Calculated properties

1. (Sb, Li) co-doped rutile TiO₂ with 3 Sb and 1 Li on Ti sites in 16 formula units, lowest arrangement found, stress-free, space group C2, the ideal rutile cell's axes a ≤ b, single domain at 0 K and fixed strain: GGA-PBEsol (remark: the same calculation in r2SCAN+rVV10 missed its lab check; the rutile cell can't hold a distortion that may lower it; a very soft mode makes the permittivity uncertain along one axis; functionals disagree over twofold along one direction; its symmetry isn't settled; undoped rutile TiO2 comes out much too soft) lower bound on the mean static permittivity 520, lower bound on the static permittivity along a 630, lower bound on the static permittivity along b 830, static relative permittivity along the c axis 114